Crystal & Space group & Method & Absorption of a small sphere in water (400 to 700 nm) [μm²/μm³] & Absorption of a small sphere in water (700 to 1350 nm) [μm²/μm³] \\
\hline
Ba2SrCaPd & P4/mmm & DFT (r2SCAN) & 43 & 8.6 \\